r2SCAN+SOC predicts that a B-for-N substitution in orthorhombic Hf3AlN (Cmcm) (sublattice concentration 1/6) (remark: doubtful: it includes the strain energy of another functional's geometry) has an energy of substitution of 2.8 eV.

PBEsol predicts that a Ga-for-B substitution in trigonal Mg2B (P-3m1) (sublattice concentration 1/18) has an energy of substitution of 1.8 eV.

PBEsol predicts that a Zn-for-Tl substitution in tetragonal Tl2CuNiF6 (P4/mmm) (sublattice concentration 1/6) (remark: not the ground state; doubtful: the result may have an error that comes from the set-up or the analysis) has a ⟨d⟩ from the doped site to its 12 NNs of 2.634 Å.

PBEsol gives tetragonal Mg2Pd (I4/mcm) a VRH shear modulus G of 29.38 GPa, a Hill Young's modulus E_H of 76.64 GPa, an elastic stiffness coefficient c11 of 93.99 GPa, an elastic stiffness coefficient c12 of 66.75 GPa, an elastic stiffness coefficient c13 of 31.58 GPa and an elastic stiffness coefficient c33 of 140.2 GPa.

HSE12s gives hexagonal La2Cu3Al (P6_3/mmc) an average DOS within approximately ±0.4 eV of the Fermi level of 0.389 states/eV per atom.

HSE06 predicts that hexagonal Rb6AsBi (P-6m2) has a theoretical energy gap of 0.3 eV.

HSE06 predicts that a neutral In monovacancy (site 4 of 4) in trigonal In4N3P (P3m1) (simulation box of 32 atoms) has an average DOS within approximately ±0.4 eV of the Fermi level of 0.184 states/eV per atom.

HISS gives a (100)-oriented tetragonal W4Mn surface (I4/m) (6.9 Å thick film) an average DOS within approximately ±0.2 eV of the Fermi level of 0.490 states/eV per atom, a spin polarization near the Fermi level of 6.29 % and a max. atomic spin moment m_s of 4.228 μ_B.

MEAM (force field) gives a (11-20)-oriented rhombohedral FeCo3 surface (R-3m) (7.4 Å thick film) (remark: doubtful: the cell isn't fully relaxed) a specific surface energy of 2.2 J/m².

MS-PBEl predicts that a (100)-oriented marcasite-type OsTe2 surface (21.1 Å thick film) (remark: doubtful: it includes the strain energy of another functional's geometry) has a specific surface energy of 1.7 J/m².

PET-MAD-S 1.6 (machine-learned potential) gives a (11-20)-oriented trigonal Pb2CdSeTe2 surface (P3m1) (6.6 Å thick film) a specific surface energy of 0.4 J/m².

PBEsol gives a neutral Ti vacancy (next to 8 Pd and 4 Ti) in Ti4VPd3 (P4/mmm) (32-atom cell) (remark: doubtful) a net spin magnetization integrated over the cell of 0.583 μ_B and a max. atomic spin moment m_s of 0.149 μ_B.

HSEsol+SOC predicts that a sheet of Hf3Zr2S2Se8 (Cm) (1 layer) has an electron affinity χ of 5.0 eV.

PBEsol predicts that neutral Ga on the Sc site in monoclinic ordered Sc0.25In0.25Ga0.5N (C2/m) (pure-element reservoirs, 32-atom supercell) has a formation energy E_f of 3.7 eV.

PET-OMat-S (machine-learned potential) predicts that a (110)-oriented monoclinic MoAs2 surface (C2/m) (6.1 Å thick film) has a specific surface energy of 1.1 J/m².

rev-vdW-DF2 predicts that a neutral Ta monovacancy (site 3 of 3) in monoclinic Ta3NbV2C3 (Cm) (simulation box of 27 atoms) has an average DOS within approximately ±0.4 eV of the Fermi level of 0.562 states/eV per atom.